Calculated properties

trigonal Nb3ReS4Se4 in P3m1, under 4 GPa; PBE+D3(BJ); total magnetic moment per atom 0.0 μB per atom
rhombohedral ordered CdS0.6Se0.4 in R3m, under biaxial strain of +1% in the (0001) plane; Stillinger-Weber (force field); mean atomic volume 26 A^3/atom